DFT results

## BaMgAg2Ga (space group Imm2)
r2SCAN results
wavelength at the reflectance minimum: 430 nm
R_min at the reflectivity dip: 54 %

## Pd2PtSb (space group F-43m)
r2SCAN results
wavelength at the reflectance minimum: 400 nm
R_min at the reflectivity dip: 36 %

## AuNiMn₂N (space group P4/mmm)
r2SCAN results
wavelength at the reflectance minimum: 620 nm
R_min at the reflectivity dip: 46 %

## ZrIr4Zn2Ge (space group P4/mmm)
r2SCAN results
wavelength at the reflectance minimum: 530 nm
R_min at the reflectivity dip: 47 %